First-principles data

wurtzite GaAs (space group P63mc), (11-20) surface, 8.0 Å film
functional: DFT-PBEsol
E_vac − E_CBM: 3.85 eV
lab value: GaAs (cubic, F-43m): electron affinity = 4.07 eV